Calculated properties

GGA-PBEsol run on In2Ga3Al3N8 [Pm], -1% biaxial strain in the (100) plane finished: energy relative to the unstrained cell = 2.377 meV/atom, mean in-plane stress, positive in tension = -3.079 GPa
GGA-PBE run on monoclinic InCu2BiO4 [#10] (remark: doubtful) finished: hole mass (harmonic mean over directions) = 1.366 m_e
rev-vdW-DF2 run on monoclinic ordered GeS0.5Se0.25Te0.25 [#6], under biaxial strain of +1% in the (001) plane finished: volume = 24.0 Å³ per atom
GGA-PBEsol run on tetragonal tantalum trialuminide (TaAl3) [#123] finished: density = 6.617 g/cm³, mean distance to the nearest neighbour = 2.782 Å, lattice constant a = 2.782 Å, lattice constant c = 8.491 Å, mean distance from the Al site to its 8 nearest neighbours = 2.834 Å [observed: TaAl3 (I4/mmm): density = 7.02 g/cm³ (given as specific gravity)]
GGA-PBEsol run on CoNiIn [P3m1] finished: volume = 13.3 Å³ per atom
MACE-MPA-0 (machine-learned potential) run on tetragonal PtGe4 [#125] finished: elastic constant C44 = 22.91 GPa
MACE-MPA-0 (machine-learned potential) run on α-ditungsten carbide [#164], under biaxial strain of -0.8% in the (0001) plane (remark: without LO-TO splitting) finished: highest zone-center phonon frequency = 488 cm⁻¹
LDA run on Au [I4/mmm] finished: density of states within about 0.2 eV of the Fermi level = 0.290 states/eV per atom, mean Fermi velocity = 13.63 10⁵ m/s